Computed values

Ru diffusion along the coincidence interface of Mo(110) with Ti-terminated TiN(111) (matched at 14:13 surface cells, rotated by 0.8°, TiN strained by 0.2% and -2.7%) was studied in r²SCAN (remark: this method missed its lab check; an idealized interface), where its energy barrier for migration along [-111] of the pair formed by Ru on a Mo site and a Mo vacancy equals 1.44 eV and its energy barrier for migration along [1-12] of the pair formed by Ru on a Mo site and a Mo vacancy equals 1.44 eV.